DFT results

transition-state theory on RPBE//r2SCAN+rVV10 run on α-cristobalite SiO2(101) with a single-silanol surface concentration of 4.9 × 10¹⁴ cm⁻², reaction Zr-O-H* + InMe3 → Zr-O-InMe2* + CH4 (next cycle's ligand exchange; following O-H* + ZrCl4 → O-ZrCl3* + HCl and then O-ZrCl3* + H2O → O-ZrCl2(OH)* + HCl and then O-ZrCl2(OH)* + H2O → O-ZrCl(OH)2* + HCl and then O-ZrCl(OH)2* + H2O → O-Zr(OH)3* + HCl; the grafted Zr is bonded to one O and one OH of the surface), cell area 1.63 nm² (remark: r2SCAN+rVV10 missed its lab check on barriers) finished: log10 of the gas-surface reaction rate per available site (s⁻¹) at a reactant partial pressure of 1 Torr and 100 °C = -11.7, log10 of the gas-surface reaction rate per available site (s⁻¹) at a reactant partial pressure of 1 Torr and 200 °C = -9.4, log10 of the gas-surface reaction rate per available site (s⁻¹) at a reactant partial pressure of 1 Torr and 300 °C = -7.9, log10 of the gas-surface reaction rate per available site (s⁻¹) at a reactant partial pressure of 1 Torr and 400 °C = -6.8
transition-state theory on RPBE//r2SCAN+rVV10 run on Ge(111) with a monolayer of H (one on each outermost Ge atom), etch step Br2(g) → Br (on a further Ge) + Br (on the site's own Ge), with the surface's Ge-Ge and Ge-Ge (the named bond) parted, and Ge-H formed (the first reaction of Br2 near the Ge-Ge back bond of (*Ge)3GeH), cell area 1.25 nm² (remark: r2SCAN+rVV10 missed its lab check on barriers; a lower path may exist; another bond may react more easily) finished: log10 of the forward rate per vacant site (s⁻¹) from the gas at a reactant partial pressure of 1 Torr and 25 °C = -10.6, log10 of the forward rate per vacant site (s⁻¹) from the gas at a reactant partial pressure of 1 Torr and 250 °C = -4.7, log10 of the forward rate per vacant site (s⁻¹) from the gas at a reactant partial pressure of 1 Torr and 600 °C = -1.4